Computed values

Ti₃O₄ (space group Fmm2) by HSE06 -> theoretical band gap 0.73 eV
Zr₃HfSc₆ (space group P2₁/m) by r²SCAN -> mean atomic volume 23.9 Å³/atom
Sr2Mg2Pt (space group C2/c) by r²SCAN -> formation energy -0.43 eV/atom
RhLaGeF (space group P4/nmm) by r²SCAN -> mean atomic volume 18.1 Å³/atom
Ti₂BrCl₃ (space group Pmn2₁) by r²SCAN+U+rVV10 -> formation energy -1.77 eV/atom
TiInNa₂S₄ (space group P2/m) by r²SCAN -> d_NN(Ti–S) 2.54 Å, d_NN(In–S) 2.61 Å, d_NN(Na–S) 2.82 Å
MnH₂Cl₄ (space group C2/m) by r²SCAN+U+rVV10 -> energy above the convex hull 24 meV atom⁻¹, density 2.39 g cm⁻³
LiNbO₃ (lithium niobate) (space group Amm2) by r²SCAN shifted to the HSE06 gap -> refractive index n (λ → ∞) 2.07, high-frequency dielectric constant 4.29, index of refraction at 589 nm 2.13, long-wavelength birefringence 0.022, birefringence at 589 nm 0.037, Abbe no. 25; vs measured: LiNbO3 (R3c): refractive index = 2.286 (single crystal, n0), electronic permittivity = 4.5 (single crystal, at 1060 nm, square of refractive index at 1.06 um), size of the birefringence = 0.0919 (single crystal, at 600 nm)
Ag₃Ca₁₀Sr (space group Fm3̄m) by r²SCAN -> strontium 4d density of states at the Fermi energy per eV per strontium atom 1.19, calcium 3d density of states at the Fermi energy per eV per calcium atom 0.60, silver 4d density of states at the Fermi energy per eV per silver atom 0.024
AlZnF₆ (space group R3̄) by r²SCAN -> Zn local moment 0.23 μB, F local moment 0.13 μB
C₁₅H₁₃NO (space group Cc) by r²SCAN+rVV10 -> single-crystal elastic constant C46 2.1 GPa
CaPdAuGa2 (space group I-4m2) by r²SCAN -> Ga 4p orbital occupancy per atom 2.5, occupied Ga 4p band centre relative to E_F -3.03 eV
MoO₅P (space group Pnma) by r²SCAN+U shifted to the HSE06 gap -> theoretical absorption threshold measured from the band-gap energy 0.66 eV, energy at which direct absorption first reaches 10 per micrometre 3.76 eV, direct contribution to the absorption coefficient at 589 nm 0.00 per μm, theoretical maximum power conversion efficiency of a 0.5 μm thick solar cell from direct absorption 7.3 %
SnSr₂O₂Se₂ (space group C2/m) by r²SCAN -> single-crystal elastic constant C11 117 GPa, single-crystal elastic constant C12 32.5 GPa, single-crystal elastic constant C13 38.1 GPa, single-crystal elastic constant C22 115 GPa, single-crystal elastic constant C23 30.1 GPa, single-crystal elastic constant C33 84.6 GPa
Pb₂Rb₂Si₂O₇ (space group P3̄m1) by r²SCAN -> formation energy -2.33 eV/atom
Ba₉Nb₂OCN₁₀ (space group P1̄) by r²SCAN -> bulk modulus 59.5 GPa
Pd₅RhCa₆ (space group Cmmm) by r²SCAN -> R(450 nm) 50 %, R(550 nm) 64 %, R(633 nm) 72 %, R(650 nm) 73 %
CuRhMo (space group Imm2) by r²SCAN -> g(E_F) 0.60 per eV per atom
Pd₃RuSc₄ (space group P4/mmm) by r²SCAN -> average Bader volume per Sc atom 10.6 Å^3, average Bader volume per Ru atom 24.0 Å^3, average Bader volume per Pd atom 24.3 Å^3
AuPtPdZr (space group I4̄m2) by r²SCAN -> R(450 nm) 56 %, R(550 nm) 50 %, R(633 nm) 55 %, R(650 nm) 56 %
VPd6Cu (space group P4/mmm) by r²SCAN -> plasma energy ħω_p 3.81 eV, rms band velocity at the Fermi level 2.92 ×10⁵ m/s, ρ_0 × λ 11.3 ×10⁻¹⁶ Ω m², minimum plasma energy ħω_p 2.57 eV, ħω_p (max) 4.30 eV, resistivity–mean free path product along the best axis 9.28 ×10⁻¹⁶ Ω m²
EuRbI₃ (space group Cmcm) by r²SCAN+rVV10 shifted to the HSE06 gap -> energy at which direct absorption first reaches 1 per micrometre 3.21 eV, theoretical absorption threshold measured from the band-gap energy 0.07 eV, energy at which direct absorption first reaches 10 per micrometre 4.07 eV, direct contribution to the absorption coefficient at 589 nm 0.00 per μm, theoretical maximum power conversion efficiency of a 0.5 μm thick solar cell from direct absorption 2.7 %
AlRh₅Y₂B₂ (space group P4/mbm) by r²SCAN -> mean atomic volume 14.1 Å³/atom
Ru₂TaTi₃ (space group P4/mmm) by r²SCAN -> interband contribution to ε_2 at 0.5 eV 60, interband contribution to ε_2 at 0.75 eV 33, interband contribution to ε_2 at 1 eV 28, interband contribution to ε_2 at 1.25 eV 29, interband contribution to ε_2 at 1.5 eV 29, interband contribution to ε_2 at 2 eV 34